{"formula": "Rh2CaAs2", "sg": "I4/mmm", "xc": "DFT (PBEsol)", "formation energy [eV per atom]": -0.78}
{"formula": "Ni2BaGe", "sg": "P63/mmc", "xc": "phonons alone in r²SCAN, at 300 K", "mean free path of electrons at 300 K in r2SCAN [nm]": 5.4}